DFT results

| compound | symmetry | method | result |
|---|---|---|---|
| rhombohedral ordered Cs0.5Rb0.375Na0.125H | R-3m | r2SCAN+rVV10 | volume 26.9 Å³ per atom |
| RbInAl2Cl8 | R-3 | HSE06 | theoretical band gap 5.10 eV |